According to HSE06, neutral antisite Ru on the Br sublattice (Ru_Br) in K2PtCl6-type K2RuBr6 (36-atom simulation cell) (remark: doubtful: the cell, or its vacuum, may be too small for this result) has a total spin magnetic moment of the cell of 4.499 μ_B.
At the r2SCAN+SOC level, a (100)-oriented InGaNSb surface (Pmn2_1, orthorhombic) (t_film = 5.7 Å) shows a γ_surf of 0.50 J m-2.